First-principles data

rev-vdW-DF2 gives the band of the O-H stretch of OH bonded to Si (one mode per cell) at the reacting site before the step Ta-O-H* + HfCl4 → Ta-O-HfCl3* + HCl (earlier: TaCl5 binds at O-H and loses Cl as HCl, then H2O replaces the grafted group's Cl with OH, releasing HCl (four times)) on α-cristobalite SiO2(101) with 4.9 single silanols per nm² (1.6 nm² cell) an average length of the bonds undergoing the stretching vibration of 0.975 Å.